We ran DFT-r2SCAN on monoclinic ruthenium tetraphosphide and found that its magnetic moment is 0.00 μB/atom.

When PbSnO3 in R3c is calculated with DFT-r2SCAN, the magnetic moment is 0.00 μB/atom.